Calculated properties

Crystal  System  Method  Remark  Result
bare TiN(100)  bis(tert-butylimido)bis(dimethylamido)molybdenum adsorbed on a full inhibitor layer of acetylacetone (enol) (bound by Hacac → C5H7O2* + ½ H2; 3.4 per nm²), 1.78 nm² cell  transition-state theory on rev-vdW-DF2//r2SCAN+rVV10  not checked against measurements; its electronic state is in doubt; with estimated vibrations  decadic logarithm of the molecular desorption rate constant in s⁻¹ at 150 °C 12.9
bare Ru(0001)  methoxo(methyl)bis(methylcyclopentadienyl)hafnium adsorbed on a full inhibitor layer of butanethiol (bound by BuSH → C4H9S* + ½ H2; 5.7 per nm²), 1.57 nm² cell  transition-state theory on optB88-vdW//r2SCAN+rVV10  not checked against measurements; with estimated vibrations  decadic logarithm of the molecular desorption rate constant in s⁻¹ at 150 °C 10.2; decadic logarithm of the molecular desorption rate constant in s⁻¹ at 250 °C 11.9; decadic logarithm of the molecular desorption rate constant in s⁻¹ at 350 °C 13.0
a-Al2O3 with an OH site density of 7.2 sites/nm²  bis(cyclopentadienyl)dihydridomolybdenum adsorbed on a full inhibitor layer of aniline (bound by aniline + OH* → C6H6N* + H2O; 4.5 per nm²), 1.11 nm² cell  transition-state theory on optB88-vdW//r2SCAN+rVV10  not checked against measurements; one patch of a glass that a learned potential made; the slab has a lower form; with estimated vibrations  decadic logarithm of the molecular desorption rate constant in s⁻¹ at 150 °C 10.7; decadic logarithm of the molecular desorption rate constant in s⁻¹ at 250 °C 11.9; decadic logarithm of the molecular desorption rate constant in s⁻¹ at 350 °C 12.7
a-SiO2 with an OH site density of 4.1 sites/nm²  tetrakis(tert-butoxo)hafnium adsorbed on a full inhibitor layer of trimethoxy(propyl)silane (bound by Si(nPr)(OMe)3 + H* → SiC5H13O2* + CH4O; 2.8 per nm²), less one molecule per cell,, 1.45 nm² cell  transition-state theory on rev-vdW-DF2//r2SCAN+rVV10  not checked against measurements; crowded by its periodic images; one patch of a glass that a learned potential made; the slab has a lower form; with estimated vibrations  decadic logarithm of the molecular desorption rate constant in s⁻¹ at 150 °C 11.6
bare Cu(111) surface  (cyclopentadienyl)tris(dimethylamido)hafnium adsorbed on a full inhibitor layer of 3-hexyne (bound by hexyne → C6H9* + ½ H2; 2.7 per nm²), 1.48 nm² cell  transition-state theory on rev-vdW-DF2//r2SCAN+rVV10  not checked against measurements; the inhibitors move aside, over an unknown barrier; with estimated vibrations  decadic logarithm of the molecular desorption rate constant in s⁻¹ at 150 °C 11.8
a-HfO2 with an OH site density of 6.7 sites/nm²  tetrakis(ethylmethylamido)hafnium adsorbed on a full inhibitor layer of butylphosphonic acid (bound by BuPO3H2 + OH* → PC4H10O3* + H2O; 3.3 per nm²), 1.19 nm² cell  transition-state theory on r2SCAN+rVV10  not checked against measurements; one patch of a glass that a learned potential made; with estimated vibrations  decadic logarithm of the molecular desorption rate constant in s⁻¹ at 150 °C 12.3
bare Mo(110) surface  Mo(CO)6 adsorbed on a full inhibitor layer of ethanol (bound by EtOH → C2H5O* + ½ H2; 5.9 per nm²), 1.54 nm² cell  transition-state theory on optB88-vdW//r2SCAN+rVV10  not checked against measurements; with estimated vibrations  decadic logarithm of the molecular desorption rate constant in s⁻¹ at 150 °C 10.9; decadic logarithm of the molecular desorption rate constant in s⁻¹ at 250 °C 12.0; decadic logarithm of the molecular desorption rate constant in s⁻¹ at 350 °C 12.7
bare W(110)  bis(cyclopentadienyl)dimethylhafnium adsorbed on a full inhibitor layer of ethanol (bound by EtOH → C2H5O* + ½ H2; 6.7 per nm²), 1.48 nm² cell  transition-state theory on rev-vdW-DF2//r2SCAN+rVV10  not checked against measurements; with estimated vibrations  decadic logarithm of the molecular desorption rate constant in s⁻¹ at 150 °C 12.7